First-principles data

C incorporated on the B sublattice (C_B) in B2GaMg2Rh5 (space group P4/mbm) (1 in 8) was studied in GGA-PBEsol, where its density of states within about 0.4 eV of the Fermi level equals 0.269 states/eV per atom.
Within rev-vdW-DF2, vanadium incorporated on the Mo sublattice in CaMo2O4 (space group Imma) (1 in 8) (remark: doubtful: the moment doesn't fit the electron count, so bands are partly filled on this k-mesh) is found to have a net spin moment of the cell of 3.446 μB and a largest spin moment on one atom of 1.635 μB.
Within r²SCAN, CuIr2O6(100) (space group P4_2/mnm) (6.7 Å film) is found to have a density of states within about 0.2 eV of the Fermi level of 0.506 states/eV per atom.
Within PBEsol+DMFT, Al3MnSc3Si2(10-10) (space group P-62m) (5.7 Å film) (remark: not the ground state) is found to have a calculated band gap of 0.0 eV.
GaMn2V(110) (space group Fm-3m) (4.1 Å film) was studied in LDA+SOC (remark: doubtful), where its net magnetic moment equals 1.0 μB/atom.
A neutral Mo-on-Se antisite defect (Mo_Se) (site 1 of 4) in Mo2Se8TiW (space group Imm2) (24-atom cell) was studied in r2SCAN+rVV10 (remark: doubtful: the cells may differ in a second way, such as a distortion that only some of them made, so their differences needn't come from the stated change), where its mean outward shift of the defect site's first shell of neighbours equals -0.033 Å and its largest shift of a host atom equals 1.023 Å.
Within r²SCAN, Hf6IrPt (space group Pm-3) is found to have a density of 15.79 g/cm³, a mean distance to the nearest neighbour of 2.753 Å, a mean distance from Pt to its 12 nearest neighbours of 2.993 Å and a mean distance from Ir to its 12 nearest neighbours of 2.992 Å.
AgSnBi (space group R-3m) was studied in GGA-PBEsol (remark: without LO-TO splitting), where its highest zone-center phonon frequency equals 160 cm-1.
Within GGA-PBEsol, a neutral H interstitial in La2Pt4GaAl3 (space group P-4m2) (40-atom cell) is found to have a density of states within about 0.4 eV of the Fermi level of 0.665 states/eV per atom.
Within r2SCAN+D3(BJ), a neutral H interstitial defect (H_i) in copper monoxide (space group I4/m) (32-atom cell, O-rich) is found to have a formation energy of -0.1 eV.
Within AM05, Al incorporated on the Cr sublattice (Al_Cr) in AlB2-type chromium diboride (12.5% Al) is found to have a density of states within about 0.4 eV of the Fermi level of 0.638 states/eV per atom, a spin polarisation near the Fermi level of 40.27 %, a net spin moment of the cell of 8.12 μB and a largest spin moment on one atom of 1.319 μB.
Cu2Ni7(10-10) (space group P-62m) (11.7 Å film) was studied in HSE, where its density of states within about 0.2 eV of the Fermi level equals 0.323 states/eV per atom, its spin polarisation near the Fermi level equals -28.98 % and its largest spin moment on one atom equals 0.991 μB.
BiGa4In(11-20) (space group P6/mmm) (4.7 Å film) was studied in r²SCAN (remark: doubtful), where its density of states within about 0.2 eV of the Fermi level equals 0.396 states/eV per atom.
Within SevenNet-0 (machine-learned potential), HgMg4PbSe4Te2 (space group Cm) is found to have a bulk modulus of 37 GPa.
Within GGA-PBEsol, Ga substituting for W in a sheet of WSeTe (12.5% Ga) is found to have a density of states within about 0.4 eV of the Fermi level of 0.298 states/eV per atom.
The (010) surface of La5YIn6 (space group Immm) (7.7 Å film) was studied in WC, where its density of states within about 0.2 eV of the Fermi level equals 0.945 states/eV per atom.